Computed values

r²SCAN predicts that SnSrCs$_{2}$O$_{4}$ (I$\bar{4}$) has a conduction-band density-of-states effective mass of 0.42 m0, an effective conduction band density of states (300 K) of 6.9e+18 cm⁻³, an energy separation between the two lowest conduction bands of 2.53 eV, an effective hole mass of 5.1 m0, a density of states effective mass of holes of 8.0 m0 and a valence band effective density of states N$_{v}$ at 300 K of 5.7e+20 cm⁻³.

r2SCAN+rVV10 gives La8SnSb5 (I-4) a formation energy per atom of -1.3 eV/atom.

r²SCAN gives Rh$_{3}$Fe$_{4}$ (I4/mmm) a volume magnetization μ$_{0M}$ of 1.93 T and a spin polarization P at the Fermi energy of -52 %.

r²SCAN predicts that AlPd$_{5}$Sb (P4/mmm) has an unscreened Drude plasma energy of 4.40 eV, a minimum unscreened plasma energy over polarizations of 4.30 eV, a −ε′/ε″ (633 nm) of 0.48, an absorptance averaged over the solar spectrum in the opaque limit of 35 %, a daylight transmittance of a 10 nm film of 29 % and a width of the energy range where the principal components of Re ε differ in sign of 0.00 eV.

r²SCAN predicts that ordered Sr$_{0.5}$Ca$_{0.5}$ZnSn (P$\bar{3}$m1) has a stiffness matrix element C$_{11}$ of 123 GPa, a stiffness matrix element C$_{12}$ of 29.4 GPa, a stiffness matrix element C$_{13}$ of 21.2 GPa, a stiffness matrix element C$_{33}$ of 50.7 GPa, a stiffness matrix element C$_{44}$ of 31.1 GPa and a stiffness matrix element C$_{14}$ of 3.9 GPa.

HSE predicts that CrBaS$_{3}$ (Cm) has a calculated E$_{gap}$ of 0.0 eV.

r²SCAN predicts that tetragonal boropollucite CsSi$_{2}$BO$_{6}$ has a conduction-band density-of-states effective mass of 0.47 m0, an effective conduction band density of states (300 K) of 8.1e+18 cm⁻³, an energy separation between the two lowest conduction bands of 1.32 eV, an effective hole mass of 4.9 m0, a density of states effective mass of holes of 3.5 m0 and a valence band effective density of states N$_{v}$ at 300 K of 1.7e+20 cm⁻³.

r²SCAN predicts that RhZnSr$_{2}$O$_{6}$ (P2$_{1}$/c) has a net magnetic moment μ of 0.0 Bohr magnetons per atom.

r²SCAN gives Ni$_{5}$V (C2/m) a magnetic moment on the vanadium atom of -0.11 Bohr magnetons.

r²SCAN predicts that Rh$_{6}$NiV (I4/mmm) has a nearest-neighbour bond length d(Ni–Rh) of 2.58 Å, a nearest-neighbour bond length d(V–Rh) of 2.58 Å and a Rh–Rh nearest-neighbor distance of 2.67 Å.

r²SCAN predicts that Ca3RhCu3 (C2/m) has an average volume per atom of 21 Å3/atom.

r²SCAN predicts that RhHf$_{3}$Si$_{3}$ (Cmcm) has an interband imaginary permittivity ε″ at 0.5 eV of 47, an interband imaginary permittivity ε″ at 0.75 eV of 55, an interband imaginary permittivity ε″ at 1 eV of 41, an interband imaginary permittivity ε″ at 1.25 eV of 34, an interband imaginary permittivity ε″ at 1.5 eV of 26 and an interband imaginary permittivity ε″ at 2 eV of 17.

r²SCAN gives NbTa$_{2}$Zr (P4/mmm) (remark: metallic, and in good metals electrons carry most of the heat) a bulk/shear modulus ratio of 3.27, a speed of sound (longitudinal) of 4.25 km s⁻¹, a transverse sound velocity of 1.98 km s⁻¹, a Debye sound velocity v$_{D}$ of 2.23 km s⁻¹, a T$_{Debye}$ of 248 K and a minimum lattice thermal conductivity of 0.64 W m-1 K-1.

r²SCAN predicts that FrLaSe$_{2}$O$_{6}$ (C2/c) has an energy above the ground-state hull of 2 meV per atom, a ρ of 5.37 g cm⁻³ and a DFT+SOC formation energy of -1.886 eV/atom.

r²SCAN gives In$_{3}$Y$_{2}$Si$_{2}$ (C2/m) a maximum ρλ over the transport axes of 25.0 ×10⁻¹⁶ Ω m².

r2SCAN+rVV10 predicts that C$_{13}$H$_{15}$F$_{3}$N$_{2}$OS (P2$_{1}$) has a magnitude of the S quadrupole coupling constant of 35.5 MHz and a highest NQR transition frequency for S of 18.6 MHz.